Calculated properties

Calculations on Zr substituting for Ba (site 1 of 2) in Ba2PtCu in R3m (1 in 14) with r²SCAN yield a substitutional energy of 1.1 eV.
With GGA-PBEsol, we obtain for a (11-20)-oriented rhombohedral SnMnTl2Cl6 surface in R-3, No. 148 (film 7.4 angstroms in thickness) (remark: not the ground state) a magnetic moment of 0.5 μ_B/atom.
With HISS, we obtain for rhombohedral CaPS3 in R-3, No. 148 a CBM effective mass of 0.84 m_0.
Calculations on a neutral Ni vacancy in Zr2Pd3NiAl2 in P3m1 (32-atom cell) with HSE yield a DOS near EF (about ±0.4 eV) of 0.475 states/eV per atom.
Calculations on monoclinic BiLu3O3 in C2/m, No. 12 with HISS+SOC yield a calculated largest gap near EF of 0.624 eV and a calculated E_LUMO − E_HOMO of 0.624 eV.
Calculations on monoclinic NiCoTiZrGe2 in Pm, No. 6 with r2SCAN-L yield a DOS near EF (about ±0.4 eV) of 0.716 states/eV per atom.
With GGA-PBEsol, we obtain for a (110)-oriented cubic PuTe surface in Fm-3m, No. 225 (film 6.5 angstroms in thickness) a γ_surf of 1.0 J m-2.
With HSE, we obtain for a (010)-oriented orthorhombic Zn5Co6Hf surface in Cmmm, No. 65 (film 6.1 angstroms in thickness) a spin polarization ratio near the Fermi energy of 5.58 % and a maximum site-projected spin moment of 1.879 Bohr magnetons.
With PET-MAD-S 1.6 (machine-learned potential), we obtain for hexagonal Sn3Ag2Au3 in P63/mcm, No. 193 an average volume per atom of 22 Å³ per atom.
Calculations on the point defect Zn(Si) in tetragonal Ni2HfSi2 in I4/mmm, No. 139 (sublattice concentration 1/10) with r²SCAN yield a DOS near EF (about ±0.4 eV) of 0.571 states/eV per atom.
With r²SCAN, we obtain for the point defect N(O) (2-fold site) in monoclinic Cu2IrO5 in C2/c, No. 15 (sublattice concentration 1/30) a lattice parameter a of 9.612 Å, a cell parameter along the b axis of 5.358 Å, a c-axis lattice parameter of 6.987 Å, an avg. dopant–NN distance (2 neighbors) of 1.798 Å and a ΔV_atom/V_atom of 0.051 %.
With HSE, we obtain for the point defect Pd(Al) in B2 AlRu (sublattice concentration 1/16) a DOS near EF (about ±0.4 eV) of 0.575 states/eV per atom.
Calculations on a (101)-oriented tetragonal Al2Co3Nb surface in P4/mmm, No. 123 (film 10.6 angstroms in thickness) with HSE yield a calculated VBM–CBM gap of 0.0 eV.
Calculations on rhombohedral Ni2SrGe in R-3m, No. 166 with PET-OMat-S (machine-learned potential) yield a Voigt–Reuss–Hill shear modulus of 30.31 GPa, an E_VRH of 79.31 GPa, a C11 of 167.9 GPa, a C12 of 77.17 GPa, a C13 of 20.49 GPa and a C33 of 95.84 GPa.
With r²SCAN, we obtain for the (110) surface of CoPt2 in I4/mmm (7.6 Å film) a γ_surf of 2.2 J m-2.
Calculations on a (100)-oriented tetragonal Cu4Mg2Ca surface in I4/mmm, No. 139 (film 16.4 angstroms in thickness) with GGA-PBEsol yield an E_vac − EF of 4.2 eV.
Calculations on a (10-10)-oriented hexagonal Al3As2Sb surface in P63mc, No. 186 (film 7.1 angstroms in thickness) with r2SCAN+rVV10 (remark: doubtful: it includes the strain energy of another functional's geometry) yield a γ_surf of 0.7 J m-2.
With r²SCAN, we obtain for zinc blende ZnS a lattice parameter a of 5.384 Å. As measured, ZnS (F-43m) has a = 5.406 Å (zincblende).
With GGA-PBEsol, we obtain for the point defect Cs(i)^{0} in trigonal CdYCsBr6 in P312, No. 149 (relative to the pure elements, supercell of 27 atoms) an E_f of -0.9 eV.
Calculations on IrNiSe4 in C2/m with r2SCAN+D3(BJ) yield a lattice parameter a of 11.79 Å, a cell parameter along the b axis of 3.628 Å, a c-axis lattice parameter of 6.264 Å, a density of 8.262 g/cm3, a mean nearest-neighbour distance of 2.414 Å and a β (conventional cell) of 121.8 deg.
With HSE, we obtain for a (010)-oriented orthorhombic Ni5Mg surface in Cmmm, No. 65 (film 10.7 angstroms in thickness) (remark: doubtful: it includes the strain energy of another functional's geometry) a γ_surf of 1.5 J m-2.
Calculations on a (11-20)-oriented trigonal Al3GaP3As surface in P3m1, No. 156 (film 9.7 angstroms in thickness) with HSE yield a valence band maximum below the vacuum level of 6.1 eV.
Calculations on a (11-20)-oriented rhombohedral OsCoF6 surface in R-3, No. 148 (film 5.2 angstroms in thickness) with r²SCAN yield a valence band maximum below the vacuum level of 6.9 eV.
Calculations on monoclinic Ga2STe2 in Cm, No. 8 with r2SCANh yield a calculated VBM–CBM gap of 2.4 eV.
Calculations on monoclinic Bi2Sn2Au3 in C2/m, No. 12 with PET-MAD-S 1.6 (machine-learned potential) yield an average volume per atom of 26 Å³ per atom.
Calculations on a (11-20)-oriented wurtzite AlP surface (film 3.9 angstroms in thickness) with revTPSS yield a valence band maximum below the vacuum level of 6.0 eV.
Calculations on the (010) surface of ZrCoGa2 in Cmcm (9.4 Å film) with GGA-PBEsol yield a γ_surf of 1.8 J m-2.
Calculations on tetragonal Ga5AlSr in P4mm, No. 99 with optB88-vdW yield a calculated VBM–CBM gap of 0.0 eV.
With GGA-PBEsol, we obtain for the point defect Rh(Si) in tetragonal Ta2Si in I4/mcm, No. 140 (sublattice concentration 1/8) a substitutional energy of 0.8 eV.
With HSE, we obtain for the point defect Zn(Ag) in tetragonal AgAu6 in P4/mmm, No. 123 (sublattice concentration 1/4) a DOS near EF (about ±0.4 eV) of 0.216 states/eV per atom.
With HSE, we obtain for a (11-20)-oriented rhombohedral AlPdMgBa surface in R3m, No. 160 (film 8.9 angstroms in thickness) an E_vac − EF of 2.9 eV.
Calculations on the point defect Zn(Mg)^{0} (site 2 of 2) in tetragonal ZnMgO2 in P-421m, No. 113 (relative to the pure elements, supercell of 32 atoms) with DFT-LDA (remark: doubtful: it includes the strain energy of another functional's geometry) yield an E_f of 2.1 eV.